DFT results

bare InP(110), surface In atom (bonded to 3 P, and to F of the adsorbate; 0.3 Å below the adsorbate-free surface's top heavy atom) beside reacted XeF2 (split into Xe (with no bond to the surface), F (on P) and F (on In)), coverage 0.68 per nm²
functional: r2SCAN+rVV10
remark: other products may be lower
shortest bond length In-P: 2.51 Å
longest bond length In-P: 2.64 Å
bond length In-F (to the adsorbate): 1.98 Å